Simulation summary

crystal, symmetry, system, theory, remark, result
BaAg2SiS4, I222, -, DFT (r2SCAN), -, ΔE_f -1.07 eV per atom
Mg2Si2As3P, C2, Al_Si defect, a hydrogen-like model (on r2SCAN's band mass), a hydrogen-like estimate, acceptor energy level E_A measured from the top of the valence band 0.04 eV; depth ΔE of the deepest defect level from the closer of E_c and E_v 0.04 eV
praseodymium tantalum oxide PrTa3O9, P21/m, -, hybrid DFT (HSE06), 4f levels left out, theoretical minimum direct band gap 4.23 eV; theoretical band gap with SOC 3.99 eV
USbSe4, P21/m, -, r2SCAN+rVV10, -, volume per atom 26.3 Å³ per atom
Sr-Rh-Sn compound SrRhSn4, Cmcm, (041) face, RPBE, -, surface formation energy 0.44 J/m2
scandium platinum silicide Sc2Pt3Si5, Ibam, (101) face, "PET-MAD, on structures that it relaxed and DFT didn't", "on (101), S next to Sc and Si, H to Pt and Sc", "H2S dissociation final-state energy E_FS (adjacent fragments, ML potential energies and geometries) -1.48 eV"
Cd4Te6O13Cl6, P-1, (001) surface, r2SCAN+rVV10, -, surface formation energy 0.35 J/m2
chromium sulfide Cr5S8, C2/m, -, DFT (r2SCAN), -, ΔE_f -0.97 eV per atom
Sr6HfO8, Fm-3m, -, "a search for hops corrected in HSE06 (with a learned potential, which alone relaxed some or all structures)", here with no correction for the supercell's size, "E_m (Cu_i, lowest-barrier path, HSE06) 2.341 eV"
lithium vanadium oxide LiV3O8, P21/m, -, hybrid DFT (HSE06), -, theoretical minimum direct band gap 3.41 eV; mass per unit volume 3.50 g/cm³; energy above the lowest-energy combination of other phases 28 meV/atom
Ag3Ga, P-6m2, -, r2SCAN+rVV10, -, volume per atom 16.7 Å³ per atom
LiNiSnO4, Imma, (101) surface, DFT (r2SCAN), may be polar, surface formation energy 1.08 J/m2